Simulation summary

Calculations on Tb on La's site in KLaS2 (R-3m) with r2SCAN+rVV10 with HSE06 band edges yield a unpaired electrons outside 4f shells (charge +2) of 0.00, a unpaired electrons outside 4f shells (charge +1) of 1 and a unpaired electrons outside 4f shells (charge 0) of 0.00.